At the PBE+D3(BJ) level, Sn2HfS6 (P-3m1) (-3% biaxial strain in the (0001) plane) shows a hole effective mass m$_{h}$* harmonically averaged over directions of 0.374 m_e, an energy relative to the unstrained structure of 21.51 meV/atom and a mean in-plane normal stress in the tension-positive convention of -5.360 GPa.

At the LDA level, zinc tin nitride (ZnSnN$_{2}$) (No. 14) (remark: doubtful: the gap is so narrow that the bands may be inverted) shows a hole effective mass m$_{h}$* harmonically averaged over directions of 0.112 m_e.

At the SCAN level, Pb$_{2}$CaMoO$_{6}$ (lead calcium molybdenum oxide) (No. 225) (remark: doubtful) shows a hole effective mass m$_{h}$* harmonically averaged over directions of 1.883 m_e.

At the r2SCAN level, ordered Hf$_{0.5}$Ti$_{0.5}$S$_{2}$ (No. 115) shows a hole effective mass m$_{h}$* harmonically averaged over directions of 0.343 m_e.

At the MS2 level, Pb2SnI6 (P3m1) (+4.5% biaxial strain in the (0001) plane) shows a hole effective mass m$_{h}$* harmonically averaged over directions of 1.583 m_e.

According to r2SCAN, titanium orthosilicate (TiSiO$_{4}$) (No. 3) (under uniaxial strain of -3.6% in the [010] direction) (remark: doubtful) has a hole effective mass m$_{h}$* harmonically averaged over directions of 2.240 m_e.

According to LDA, ScInN2 (P-3m1) has a hole effective mass m$_{h}$* harmonically averaged over directions of 0.406 m_e.

According to PBEsol, SnSi7C8 (Cm) (+1% biaxial strain in the (001) plane) has a hole effective mass m$_{h}$* harmonically averaged over directions of 0.661 m_e, an energy relative to the unstrained structure of 3.392 meV/atom and a mean in-plane normal stress in the tension-positive convention of 4.978 GPa.

According to LDA, CdZn$_{2}$Te$_{3}$ (cadmium zinc telluride) (No. 156) (under uniaxial strain of -1% in the [1$\bar{1}$00] direction) has a hole effective mass m$_{h}$* harmonically averaged over directions of 0.186 m_e, an energy relative to the unstrained structure of 0.468 meV/atom and a tension-positive uniaxial stress of -0.509 GPa.

According to GLLB-SC, Ge$_{2}$As$_{2}$Te$_{5}$ (No. 164) (remark: doubtful: the k-points may have missed a band edge, or a crossing of bands) has a hole effective mass m$_{h}$* harmonically averaged over directions of 0.076 m_e.

At the PBE+D3(BJ) level, ordered Ga$_{0.5}$Al$_{0.5}$P$_{0.75}$As$_{0.25}$ (No. 6) (ε$_{biax}$ = +3.6% in the (100) plane, all other strains zero) shows a hole effective mass m$_{h}$* harmonically averaged over directions of 0.230 m_e, an energy relative to the unstrained structure of 32.50 meV/atom and a mean in-plane normal stress in the tension-positive convention of 6.345 GPa.

According to revPBE, alpha-quartz germanium dioxide (No. 154) (remark: doubtful) has a hole effective mass m$_{h}$* harmonically averaged over directions of 5.032 m_e.

According to LAK, YLu2ScO6 (R3) (+1% biaxial strain in the (11-20) plane) (remark: doubtful) has a hole effective mass m$_{h}$* harmonically averaged over directions of 1.261 m_e.

At the PBE+U level, Pb$_{3}$SnTi$_{2}$O$_{9}$ (lead tin titanium oxide) (No. 35) shows a hole effective mass m$_{h}$* harmonically averaged over directions of 0.616 m_e.

At the GLLB-SC level, HfSnS$_{4}$ (hafnium tin sulfide) (No. 164) (1 GPa) shows a hole effective mass m$_{h}$* harmonically averaged over directions of 0.692 m_e.

At the LDA level, Rb$_{3}$Ca$_{2}$Cl$_{7}$ (rubidium calcium chloride) (No. 139) ((110) plane strained biaxially by +2%) shows a hole effective mass m$_{h}$* harmonically averaged over directions of 2.174 m_e.

According to PBE+D3(BJ), W2SSe3 (Pmn21) (-1.5% biaxial strain in the (001) plane) has a hole effective mass m$_{h}$* harmonically averaged over directions of 0.877 m_e, an energy relative to the unstrained structure of 7.085 meV/atom and a mean in-plane normal stress in the tension-positive convention of -3.940 GPa.

According to SCAN, ordered AlAs$_{0.25}$Sb$_{0.75}$ (No. 121) (ε$_{biax}$ = +2.4% in the (001) plane, all other strains zero) has a hole effective mass m$_{h}$* harmonically averaged over directions of 0.179 m_e, an energy relative to the unstrained structure of 12.80 meV/atom and a mean in-plane normal stress in the tension-positive convention of 2.976 GPa.

At the PBEsol level, AgAuS (silver gold sulfide) (No. 70) (ε$_{biax}$ = +2.4% in the (001) plane, all other strains zero) (remark: doubtful: the gap is so narrow that the bands may be inverted) shows a hole effective mass m$_{h}$* harmonically averaged over directions of 0.704 m_e.

At the RPBE level, ordered Ba$_{0.5}$Sr$_{0.5}$HfO$_{3}$ (No. 38) (remark: doubtful) shows a hole effective mass m$_{h}$* harmonically averaged over directions of 1.295 m_e.

At the PBE level, NaBiO$_{2}$ (sodium bismuth oxide) (No. 15) (uniaxial ε_[001] = +1.5%, ε$_{⊥}$ = 0) shows a hole effective mass m$_{h}$* harmonically averaged over directions of 0.698 m_e, an energy relative to the unstrained structure of 1.264 meV/atom and a tension-positive uniaxial stress of 1.969 GPa.

According to PBE, lithium thiophosphate (Li$_{3}$PS$_{4}$) (No. 121) ((110) plane strained biaxially by +1.5%) (remark: doubtful) has a hole effective mass m$_{h}$* harmonically averaged over directions of 1.607 m_e.

At the PBEsol level, FeAs$_{2}$S$_{4}$ (No. 62) (3 GPa) (remark: doubtful) shows a hole effective mass m$_{h}$* harmonically averaged over directions of 1.976 m_e.

At the optB86b-vdW level, In4Ga2P3As3 (Cm) (-1% biaxial strain in the (001) plane) (remark: doubtful: the gap is so narrow that the bands may be inverted) shows a hole effective mass m$_{h}$* harmonically averaged over directions of 0.065 m_e.

At the r2SCAN+rVV10 level, ZrHf$_{2}$S$_{4}$Se$_{2}$ (No. 156) shows a hole effective mass m$_{h}$* harmonically averaged over directions of 0.333 m_e.

According to PBE+U, BaPbTi$_{2}$O$_{6}$ (barium lead titanium oxide) (No. 38) (remark: doubtful) has a hole effective mass m$_{h}$* harmonically averaged over directions of 1.352 m_e.

According to PBE, ordered Hf$_{0.5}$Zr$_{0.25}$Ti$_{0.25}$S$_{2}$ (No. 82) has a hole effective mass m$_{h}$* harmonically averaged over directions of 0.509 m_e.

According to WC, CaPbHfTiO$_{6}$ (No. 6) (remark: doubtful: the cell's symmetry or starting geometry may have kept it from a lower structure) has a hole effective mass m$_{h}$* harmonically averaged over directions of 1.619 m_e.

At the PBE level, CsRbGe2I6 (P4/mmm) shows a hole effective mass m$_{h}$* harmonically averaged over directions of 0.035 m_e.

According to PBE+D3(BJ), ordered GaSe$_{0.25}$S$_{0.75}$ (No. 156) ((0001) plane strained biaxially by +1.5%) has a hole effective mass m$_{h}$* harmonically averaged over directions of 0.327 m_e, an energy relative to the unstrained structure of 3.454 meV/atom and a mean in-plane normal stress in the tension-positive convention of 1.790 GPa.

At the PBEsol level, α-silicon nitride ((0001) plane strained biaxially by +1.5%) (remark: doubtful) shows a hole effective mass m$_{h}$* harmonically averaged over directions of 1.293 m_e.

According to PBEsol+D3(BJ), ordered NaPbCl$_{1.5}$I$_{1.5}$ (No. 115) (0.5 GPa) has a hole effective mass m$_{h}$* harmonically averaged over directions of 0.600 m_e.